Simulation summary

wurtzite-type GaN with lanthanum substituted on 8.33% of the cation sites, (0001) film, +3% epitaxial strain, one Ga44La4N48 SQS supercell | DFT-PBEsol (remark: not checked against measurements) | static relative permittivity ε_r normal to c at constant strain: 12.96 | static dielectric constant along c at fixed strain: 13.74
interstitial carbon at an asymmetric 70° grain boundary in hexagonal close-packed ruthenium, boundary planes (10 -6 -4 1)/(8 -6 -2 -9), site 69 of 94, sorted from most to least stable with an ML potential, 0.99 solute atoms nm⁻² | DFT (r2SCAN) (remark: not checked against measurements) | segregation energy relative to the most stable bulk Ru site (negative = bound): -0.12 eV
Cu adatom on Al/Cu-terminated D513 Cu2Al3(11-20), ideal truncation of the bulk crystal | DFT (r2SCAN) (remark: not checked against measurements; this ideal face wouldn't be stable in equilibrium; the path runs obliquely to this direction) | attempt frequency ν_0 (Vineyard) across [001]: 4.1 THz | abs(ν‡), imaginary mode at the transition state, across [001]: 1.8 THz
amorphous SiO2 with 4.1 OH per nm², F atom (in CF2; bonded to C; one of 2 alike) of reacted CF2 (inserted into a surface Si-O bond), coverage 0.69 per nm² | r2SCAN on r2SCAN+rVV10 geometries (remark: one small patch, and a learned potential made the glass; the surface is metastable, as it has a lower form; other products may be lower) | initial-state Bader charge of F (no core hole): -0.66 e | final-state partial charge on F from Bader analysis, including the charge of the core hole: 0.06 e | adsorbate's uptake of Bader electrons in response to core ionisation (overstates the charge transfer): 0.26 | range of initial-state F 1s core-level shifts among like atoms (max − min): 0.08 eV
slab model of the orthorhombic Pca21 Hf0.5Zr0.5O2 (011) surface (free-standing, 8 cation layers), polar axis c, Hf and Zr in alternate planes, with 1 × (O²⁻ added on the positive face and O²⁻ taken off on the negative face) per 37 Å² cell | r2SCAN+rVV10 (remark: not checked against measurements; it may have no barrier to the lower form; only metastable) | ⟨d_M–O⟩ for μ_2-O at the negative polar surface: 2.05 Å | average Bader charge of O bonded to 2 cations at the negative polar face: -1.33 e | ⟨d_M–O⟩ for μ_3-O at the negative polar surface: 2.12 Å | average Bader charge of O bonded to 3 cations at the negative polar face: -1.32 e
dissociation of adsorbed MoOBr into adsorbed MoO and Br on Mo(110) | harmonic transition-state theory on optB88-vdW//rev-vdW-DF2 (remark: the same calculation in rev-vdW-DF2 missed its lab check on barriers) | log₁₀ of the forward rate constant k_f (s⁻¹) at 200 °C: 9.3 | log₁₀ of the forward rate constant k_f (s⁻¹) at 300 °C: 9.9 | log₁₀ of the forward rate constant k_f (s⁻¹) at 400 °C: 10.3 | 300 °C reverse rate constant per site at unit coverages, log10(k/s⁻¹): 11.1
diamond-structure Ge (Fd-3m) in which P replaces 0.463% of the atoms (N_P = 2.0×10²⁰ cm⁻³), periodic neutral impurities, r2SCAN lattice of the undoped host, spin-orbit coupling neglected, conduction band minimum taken at the L point | DFT (r2SCAN) (remark: not checked against measurements) | energy of the Γ valley above the CBM (undoped): -0.062 eV | doping-induced shift of the Γ valley relative to the conduction band edge: -0.031 eV | E_Δ − E_CBM (undoped, valley at k = 0.81 k_X): 0.346 eV | shift in CB valley position relative to E_C after doping, at 0.81 of the distance from the zone center to X: 0.003 eV
clean (-111) facet of m-HfO2, etch step *HfBr + HBr(g) → *HfBr-Br + H (on 1 O) (HBr splitting its H-Br bond; once the site has reacted with 1 HBr), surface area of 1.31 nm² per cell | rev-vdW-DF2//r2SCAN+rVV10 (remark: not checked against measurements; other bonds change too; the product isn't quite the equation's) | energy of the product relative to the separated reactants: -0.78 eV